titanium niobium nitride (Ti2NbN3) [#71]
functional: MACE-MPA-0 (machine-learned potential)
E_form: -1.51 eV atom⁻¹

intermetallic Ag2NiSn [#225]
functional: DFT (r2SCAN)
remark: doubtful: it includes the strain energy of another functional's geometry
E_form: 0.24 eV atom⁻¹